Computed values

FeV3S6 (P6322) by r2SCAN meta-GGA -> E_form -1.01 eV atom⁻¹
tetragonal Mn4Ni5Zn (P4/mmm) by r2SCAN meta-GGA -> E_form -0.28 eV atom⁻¹